Computed values

Task: estimate the r2SCAN + T-matrix and Boltzmann transport result for Mn on C's site in 3C-SiC [F-43m] (charge +2, 3 unpaired electrons, Mn relaxed off the site, like an interstitial beside a vacancy, no free-carrier scattering) (remark: this method missed its lab check on dopants that give free carriers; the defect's scattering is probably a little low; leaves out scattering by the defect's spin or reorientation; may not be converged in the phonon mesh).
Answer: defect density required to reduce the lattice thermal conductivity by 10% at room temperature 2.1e+18 per cm³ and defect density required to reduce the lattice thermal conductivity by 50% at room temperature 3.7e+19 per cm³